Calculated properties

compound & symmetry & functional & m$_e$* [mₑ] \\
\hline
ZrSe$_2$I$_2$ & C2/m & rVV10 & 0.82 \\
AgRb$_2$F$_3$ & Immm & DFT (PBEsol) & 0.53 \\
ordered Ge$_{0.7}$Si$_{0.3}$ & R3m & r2SCAN+SOC & 0.23 \\
Sc$_4$Se$_4$TeS & C2/m & r2SCAN+rVV10 & 0.46 \\